First-principles data

Formula; Case; Theory; Remark; Result
the reaction N2H4* → NH2NH* + H* on Mo(321) precovered with 1.2 PhEt per nm²; 1.67 nm² cell, PhEt: ethylbenzene; harmonic transition-state theory on r²SCAN+rVV10//rev-vdW-DF2; "the same calculation in rev-vdW-DF2 missed its lab check on clean surfaces' barriers; any barrier to entering the layer is left out"; log₁₀ of the reaction probability per gas-surface collision at 300 °C, without blocking by the layer 0.0
amorphous InZnO_x (In/Zn = 5/1); "O atom (bonded to 3 In; 3.79 Å from the defect) at interstitial H (charge -1; as a hydroxyl; nearest metals Zn at 2.2 Å, In at 2.3 Å, In at 2.6 Å, In at 2.8 Å and In at 3.4 Å)"; r2SCAN; "not checked against measurements; a learned potential made the glass; it may ionize in a larger cell; metals trap two of the electrons, and in HSE06 such forms are almost never as stable as charge +1; without the cell's charged background, about 0.2 eV higher per unit of positive charge; with the core hole its sign may differ"; "initial-state O 1s core-level binding energy shift relative to the O average in the defect-free film 0.04 eV; initial-state O 1s core-level binding energy shift relative to the same atom in the defect-free structure 0.09 eV"
amorphous SiO2 with 4.1 OH per nm²; "Zr atom (in C6H16N2Zr; bonded to 2 N, and to 2 O of the surface) of the adsorbed product of the step O-H* + O-Zr(NEtMe)3* → (O)2Zr(NEtMe)2* + HNEtMe (earlier: Zr(NEtMe)4 binds at O-H and loses NEtMe as HNEtMe), coverage 0.69 per nm²"; r²SCAN on r²SCAN+rVV10 geometries; "one small patch, and a learned potential made the glass; the surface is metastable, as it has a lower form; the product may have lower forms"; "Bader effective charge of zirconium in the ground state 2.44 e; q_Bader(Zr) with the core hole (hole charge included) 2.40 e; increase in the adsorbate's Bader electron population with the core hole (an overestimate of the charge transfer) 0.30"
heavily titanium-doped ZnO (P63mc, 6.25% of the zinc replaced, 2.6×10²¹ dopant atoms/cm³); periodic array of neutral dopants, undoped r2SCAN lattice, site symmetry m, no SOC; TASK on r²SCAN geometries; "not checked against measurements; another form is close in energy, and other methods may prefer it"; "doping-induced valence band edge shift (aligned at the host cores) -0.015 eV; Bloch character retained by the valence band edge 74 %; Ti contribution to the valence band maximum 0.2 %; valence-band-edge spin splitting ΔEv (minority − majority) 0.003 eV; CBM shift upon doping, with host-core alignment -0.057 eV; unfolded spectral weight of the conduction band minimum 96 %"